Ir₅NiSi₆ [C2/m, monoclinic] by DFT (PBEsol) -> mass density 12.31 g cm⁻³, mean distance to the closest neighbouring atom 2.404 Å, lattice constant a 13.14 Å, cell parameter along the b axis 3.864 Å, length of lattice vector c 6.634 Å, angle between the a and c axes of the conventional cell 107.9 deg
MnN₂O₂ [P3̄m1, trigonal] by HSE06 hybrid DFT (remark: doubtful: it includes the strain energy of another functional's geometry) -> ΔEf -0.86 eV/atom